According to PET-OMat-S (machine-learned potential), MnSnPb (Ima2) has a bulk elastic modulus of 65 GPa.
At the HISS level, MgZn₃S₄ (P-43m) shows a bulk elastic modulus of 76 GPa.
At the r2SCAN meta-GGA level, PtPd2Al (P4/mmm) shows a bulk elastic modulus of 204 GPa.
At the MACE-MPA-0 (machine-learned potential) level, CdZn4O5 (I4/mmm) shows a bulk elastic modulus of 155 GPa.
At the MACE-MPA-0+D3(BJ) (machine-learned potential) level, PbBi2ZrO6 (R3) shows a bulk elastic modulus of 75 GPa.
According to HSE06 hybrid DFT, Sc4CGa2 (I4/mmm) (on the lattice of Y4CGa2) has a bulk elastic modulus of 13 GPa.
According to PET-OMat-S (machine-learned potential), FeCoNi2 (I4/mmm) has a bulk elastic modulus of 192 GPa.
According to rVV10, C₆H₁₈N₈O₆S₂ (P-1) has a bulk elastic modulus of 24 GPa.
According to MACE-MPA-0 (machine-learned potential), Pt2Ni3In4 (P3m1) has a bulk elastic modulus of 99 GPa.
According to PET-OMat-S (machine-learned potential), TiGa₁₂ (Im-3) has a bulk elastic modulus of 56 GPa.
At the MEAM (force field) level, Pt₅Ni₇ (Pmmm) shows a bulk elastic modulus of 223 GPa.
At the PET-OMat-S (machine-learned potential) level, Mg4RuCu3 (P4/mmm) shows a bulk elastic modulus of 74 GPa.
According to MACE-MPA-0 (machine-learned potential), BaCaTa₂O₆ (P4/mmm) has a bulk elastic modulus of 175 GPa.
At the PET-MAD-S 1.6 (machine-learned potential) level, Sn₃Zn₂CdSe₃Te₃ (P31m) shows a bulk elastic modulus of 39 GPa.
At the PET-OMAD-S+D3(BJ) (machine-learned potential) level, GaGeS₃ (P-31m) shows a bulk elastic modulus of 42 GPa.
At the MACE-MPA-0 (machine-learned potential) level, Hf₅C₄O (R-3m) shows a bulk elastic modulus of 244 GPa.